Compound, Space group, System, Functional, Remark, Surface energy [J/m2]
V4ZnC2S, #187, "(11-20)-oriented surface, 6.0 Å film", PBEsol, -, 2.59
Zr2Ta2Rh, I4/mmm, "(110) surface, 9.4 Å film", BEEF-vdW, doubtful: it includes the strain energy of another functional's geometry, 2.06